Calculated properties

At the vdW-DF2 level, Ni2VTe6 (C2/m) shows a density of states within about 0.2 eV of the Fermi energy of 0.529 states/eV per atom, a DOS spin polarization near EF of 29.19 % and a max. atomic spin moment ms of 1.977 μ_B.
At the MACE-MPA-0 (machine-learned potential) level, Sn3In3Ni4Sb2 (R3m) shows an isotropic shear modulus μ (Hill approximation) of 29.06 GPa, a Hill Young's modulus EH of 77.01 GPa, an elastic stiffness constant C11 of 108.6 GPa, an elastic stiffness constant C12 of 51.50 GPa, an elastic stiffness constant C13 of 58.71 GPa and an elastic stiffness constant C33 of 105.9 GPa.
At the vdW-DF3-opt1 level, HfWS4 (Cmm2) shows a formation energy of -1.16 eV/atom.
At the r²SCAN+rVV10 level, Cu3Ni5 (Cmmm) shows a density of states within about 0.2 eV of the Fermi energy of 0.854 states/eV per atom, a DOS spin polarization near EF of -63.58 % and a max. atomic spin moment ms of 0.698 μ_B.
At the OFR2 level, MnAl (manganese aluminum) (P4/mmm) shows an average volume per atom of 12.9 Å3/atom.
At the PET-OMat-S (machine-learned potential) level, Zn4CuCaBaGe3 (P-4m2) (+1.5% biaxial strain parallel to (001)) shows a ΔE vs. the undeformed cell of 1.471 meV atom⁻¹ and a direction-averaged in-plane stress σip (positive for tension) of 0.752 GPa.
According to HSE06, Ba2CdAs2 (Ibam) has a formation energy of -1.06 eV/atom.
According to HSE12, Co4V3TaGe4 (Pm) has a theoretical Eg of 0.00 eV.
According to PET-MAD-S 1.6 (machine-learned potential), In3BNAs3 (Cm) (remark: without LO-TO splitting) has an ω_max(Γ) of 899 cm^-1.
According to r²SCAN+rVV10, MoCrS4Cl (P4/nmm) has a density of states within about 0.4 eV of the Fermi energy of 0.237 states/eV per atom, an isotropic shear modulus μ (Hill approximation) of 17.79 GPa, a Hill Young's modulus EH of 45.83 GPa, a max. atomic spin moment ms of 2.774 μ_B and a VRH Poisson's ratio of 0.288.
According to PBEsol, AlCo2Ta2 (P4/mbm) ((001) biaxial strain, ε∥ = +3%, ε⊥ = 0) (remark: doubtful: the k-mesh, or the interpolation on it, may be too coarse) has a density of states within about 0.2 eV of the Fermi energy of 0.689 states/eV per atom.
When unstrained As2S2Se (amorphous) is measured, the optical gap is 1.79 eV (298 K, photon energy where absorption coefficient is about 8 cm-1, optical transmission). At the HSE06+D3 level, As2S2Se (R-3m) (+1.5% biaxial strain parallel to (0001)) shows a theoretical Eg of 1.14 eV.